Computed values

An ordered monolayer of the phosphonic acid C6H7O3P (R-PO(OH)2 → RPO3H* + ½ H2, R = phenyl) on unmodified aluminum (111) was studied in optB88-vdW on rev-vdW-DF2 geometries (remark: not checked against measurements; a thicker slab binds a little more weakly; a small difference, which magnifies errors), where its reaction energy per added molecule (on going from 3.63 to 4.15 per nm², negative if favourable) equals -2.9 eV and its reaction energy per added molecule (on going from 4.15 to 4.84 per nm², negative if favourable) equals -3.0 eV.